Simulation summary

* unmodified gold (111), ordered monolayer of the amine C8H19N (R-NH2 → RNH2*, R = octyl), molecular coverage 3.92 nm⁻², 2 per periodic cell: rev-vdW-DF2 (remark: this kind of calculation missed its lab check; without the herringbone reconstruction; not every molecule is bonded to the surface) monolayer thickness (from the uncoated surface's top atom to the molecules', not counting H) 9.0 Å
* bare Rh(111), ordered monolayer of the carboxylic acid C11H5F17O2 (R-COOH → RCOO* + ½ H2, R = 1H,1H,2H,2H-perfluorodecyl), 2.3 molecules per nm², 1 per cell: rev-vdW-DF2 (remark: this kind of calculation missed its lab check) monolayer thickness (from the uncoated surface's top atom to the molecules', not counting H) 12.0 Å
* unmodified ruthenium (10-10), ordered monolayer of the thiol C8H18S (R-SH → RS* + ½ H2, R = octyl), molecular coverage 3.49 nm⁻², 2 per periodic cell: rev-vdW-DF2 (remark: this kind of calculation missed its lab check) monolayer thickness (from the uncoated surface's top atom to the molecules', not counting H) 8.1 Å
* unmodified tantalum (110), ordered monolayer of the phosphonic acid C12H11O3P (R-PO(OH)2 → RPO3H* + ½ H2, R = biphenyl-4-yl), molecular coverage 4.35 nm⁻², 2 per periodic cell: rev-vdW-DF2 (remark: this kind of calculation missed its lab check) monolayer thickness (from the uncoated surface's top atom to the molecules', not counting H) 11.8 Å